When the dissociation step *AlH(CH₃)F → *AlHF + *CH₃ on the (110) facet of RhAl terminated by both Al and Rh is calculated with r2SCAN+rVV10//rev-vdW-DF2 (remark: the same calculation in rev-vdW-DF2 missed its lab check), the energy barrier for the surface reaction from the adsorbed initial state is 0.73 eV and the transition-state energy referenced to the vapour-phase reactant is -2.37 eV.